ScTh₂B₆C₃ (No. 191) was studied in r2SCAN, for the best-conducting or the mean polarisation, where its lowest plasmon excitation energy (polarization-averaged or polarized along the best-conducting direction) equals 17.43 eV.
Within at 0 K, r2SCAN, Ag2HgI4 (I-42m) is found to have a maximum r_ij^S of 12.55 pm/V, a clamped Pockels figure of merit n³r maximised over direction of 136.7 pm/V and a largest clamped electro-optic figure of merit n³r/ε with ε along the field of 17.23 pm/V.
Within DFT-r2SCAN, CuAlTe2 (I-42d) is found to have a r2SCAN-calculated ε_inf of 8.59.
TaRbOCl₄ (No. 75) was studied in DFT-PBEsol, where its highest longitudinal piezoelectric stress constant equals 2.46 C/m2, its maximum longitudinal piezoelectric coefficient d_33 equals 33.4 pC/N, its g_33,max equals 190.5 mV m/N, its largest shear piezoelectric strain constant equals 31.7 pC/N, its hydrostatic charge constant (d_h) equals 17.7 pC/N and its highest piezoelectric coupling k² for thickness-longitudinal vibration equals 45.7 %.
Within DFT-r2SCAN, KPtO3 (Pm-3m) is found to have a net magnetization of 0.3 μ_B/atom.
Within r2SCAN+rVV10, TiGeTe₆ (No. 12) is found to have a mean atomic volume of 30 Å^3/atom.
Within r2SCAN+rVV10, GaB₂F₇ (No. 8) is found to have an enthalpy of formation of -2.8 eV/atom.
Na5LuW4O16 (C2/m) was studied in LDA, of the electrons alone, at long wavelengths, where its optical index n equals 1.762 and its Δn equals 0.119.